Computed values

According to PBEsol, Pt<sub>2</sub>Co<sub>21</sub>B<sub>6</sub> (space group Fm-3m, No. 225) has a net magnetic moment μ of 0.89 μB/atom. At the SevenNet-l3i5 (machine-learned potential) level, Mg<sub>5</sub>Zn<sub>2</sub>O<sub>7</sub> (space group Immm, No. 71) shows a mean atomic volume of 9.8 Å³/atom. According to HSE06, VTe (space group Cmcm, No. 63) (lattice fixed to that of VSe) has a max. atomic spin moment m<sub>s</sub> of 2.217 μ_B. At the MACE-MPA-0 (machine-learned potential) level, Mn2CuCoGe2 (space group P-6m2) (remark: without LO-TO splitting) shows a highest optical phonon frequency at Γ of 248 cm^-1.